compound & symmetry & case & functional & remark & result \\
\hline
lithium osmium oxide (Li3OsO4) & C2/m, #12 & (010) slab, 5.8 Å slab & r2SCAN+D3(BJ) & not the ground state & magnetic moment 0.25 μB per atom \\
Ba-Ag-Zn compound Ba4AgZn & P4/mmm, #123 & - & PET-MAD-S 1.6 (machine-learned potential) & - & bulk modulus B_0 16 GPa \\
Mg6S5Se & C222, #21 & - & TPSS & doubtful & hole effective mass m_h* harmonically averaged over directions 0.693 m_e \\
scandium indium nitride (Sc5In3N8) & Fmm2, #42 & V_N^0 (site 2 of 4), 32-site supercell, all Δμ = 0 relative to the elemental phases & LDA & doubtful: it includes the strain energy of another functional's geometry & defect formation energy 3.28 eV \\
scandium tungsten carbide (Sc2W2C3) & C2/m, #12 & (110) slab, 9.1 Å slab & r2SCAN+SOC & - & work function φ 2.80 eV \\
magnesium zinc oxide (Mg3ZnO4) & Imm2, #44 & (100) slab, 7.0 Å slab & HISS & - & calculated bandgap energy 4.63 eV \\
ZrSSe & P2/m, #10 & V_S^0, supercell of 24 atoms & r2SCAN+D3(BJ) & doubtful: the moment doesn't fit the electron count, so bands are partly filled on this k-mesh & net magnetic moment of the simulation cell (spin only) 1.776 Bohr magnetons; maximum spin magnetic moment on a single atom 0.199 Bohr magnetons \\
KTaO3 & Pm-3m & Ag substituting for Ta, 1 in 8 & GGA-PBEsol & doubtful: the moment doesn't fit the electron count, so bands are partly filled on this k-mesh & net magnetic moment of the simulation cell (spin only) 0.694 Bohr magnetons; maximum spin magnetic moment on a single atom 0.164 Bohr magnetons \\
CuFeI4 & C2 & Ru substituting for Fe, 1 in 6 & DD-PBE0 & doubtful: a missing or small moment may come from starting with too little spin, or none & net magnetic moment of the simulation cell (spin only) 4 Bohr magnetons \\
manganese iron fluoride (MnFe2F8) & I-42m, #121 & (101) slab, 8.7 Å slab & BEEF-vdW & not the ground state; doubtful: it includes the strain energy of another functional's geometry & surface energy σ 0.41 J/m^2 \\
Ti-In compound Ti3In & Pm-3m, #221 & - & GGA-PBEsol & - & formation energy from the elements -0.17 eV atom⁻¹ \\
nickel gallium silicide (Ni5Ga2Si) & I4/mmm, #139 & - & r²SCAN & - & V/N 11.2 A^3/atom \\
molybdenum vanadium oxide (Mo2VO6) & P4_2/mnm, #136 & (001) slab, 8.3 Å slab & r²SCAN & doubtful: the cell's symmetry or starting geometry may have kept it from a lower structure & height difference between the highest and lowest nuclei in the film 7.238 angstrom; closest atom–atom distance 1.855 angstrom \\
Pt-In compound Pt4In & - & (100) surface slab, approx. thickness: 9 Å, orientation: {310} (parent cubic basis), substitution: Pd for outermost Pt & GGA-PBEsol & - & work function φ 4.80 eV \\
barium strontium indium oxide (Ba2SrInO) & P4/mmm, #123 & - & r²SCAN & - & density of states within about 0.4 eV of the Fermi energy 0.618 states/eV per atom \\
Mg-Cu-Zn compound MgCu2Zn4 & I4/mmm, #139 & V_Cu^0, 28-site supercell, all Δμ = 0 relative to the elemental phases & GGA-PBEsol & - & defect formation energy 1.15 eV \\
MnBeSe2 & P-4m2 & - & HSE03 & - & maximum spin magnetic moment on a single atom 4.484 Bohr magnetons \\
Pb4S3Se & P-1, #2 & V_S^0 (site 2 of 2), supercell of 32 atoms & DD-RSH-CAM & doubtful: the k-mesh, or the interpolation on it, may be too coarse & calculated largest gap near E_F 0.553 eV; calculated energy of the lowest unoccupied state relative to the highest occupied state 0.553 eV \\
Mo-Ir-Cu compound Mo6IrCu & Pm-3, #200 & Li_Cu, 1 of 4 replaced & r2SCAN+SOC & - & density of states within about 0.4 eV of the Fermi energy 0.932 states/eV per atom \\
Pd4In3Al & R3 & neutral Al vacancy, 32-atom cell & vdW-DF-cx & - & density of states within about 0.4 eV of the Fermi energy 0.380 states/eV per atom \\
Ag-Sn compound AgSn & I4/m, #87 & - & GAM & - & density of states within about 0.2 eV of the Fermi energy 0.379 states/eV per atom \\
HfVS2Se2 & - & Vac_Se^0 in a sheet, 36-site supercell, all Δμ = 0 relative to the elemental phases & SevenNet-l3i5 (machine-learned potential) & - & defect formation energy 0.54 eV \\
Ni-Sn-Bi compound NiSn6Bi & C2/m, #12 & (110) slab, 17.1 Å slab & r²SCAN & - & work function φ 4.26 eV \\
W-Mo-Co compound W2MoCo3 & Pmm2, #25 & V_Mo^0, 36-site supercell, all Δμ = 0 relative to the elemental phases & optB88-vdW & doubtful: it includes the strain energy of another functional's geometry & defect formation energy 2.04 eV \\
WSi5C5N & P1, #1 & middle pair & GGA-PBEsol & - & density of states within about 0.4 eV of the Fermi energy 0.440 states/eV per atom; energy of the pair relative to the two isolated defects 0.026 eV \\
La-Ag-Al compound LaAg3Al & I4mm, #107 & (100) slab, 6.4 Å slab & r²SCAN & - & surface energy σ 1.02 J/m^2 \\
InAl3P3As & Cm, #8 & P_Al^0 (site 3 of 3), 48-site supercell, all Δμ = 0 relative to the elemental phases & HSE & - & defect formation energy 3.44 eV \\
Cr-Ir-Ni compound Cr2Ir9Ni & P4/mmm, #123 & V_Cr^0, supercell of 48 atoms & r2SCAN+rVV10 & doubtful & density of states within about 0.4 eV of the Fermi energy 0.858 states/eV per atom; near-E_F spin polarization 18.18 %; net magnetic moment of the simulation cell (spin only) 1.533 Bohr magnetons; maximum spin magnetic moment on a single atom 2.357 Bohr magnetons \\
Ti-Ni-Zn-In compound TiNiZnIn & F-43m, #216 & - & PET-OMat-S (machine-learned potential) & without LO-TO splitting & highest optical phonon frequency at Γ 209 cm-1 \\
palladium vanadium sulfide (Pd3V2S8) & P-3m1, #164 & - & PET-MAD-S 1.6+D3(BJ) (machine-learned potential) & doubtful: it relaxed to a cell whose proportions differ from the given one's by over 8% & formation energy from the elements -0.66 eV atom⁻¹ \\
wurtzite-derived Zn2PN3 & - & Se_P, 1 of 6 replaced & optPBE-vdW & - & net magnetic moment of the simulation cell (spin only) 0.999 Bohr magnetons; maximum spin magnetic moment on a single atom 0.333 Bohr magnetons \\
Mg-Cu-Zn compound Mg5CuZn4 & P4/mmm, #123 & O_i^0, supercell of 40 atoms & BEEF-vdW & - & density of states within about 0.4 eV of the Fermi energy 0.296 states/eV per atom \\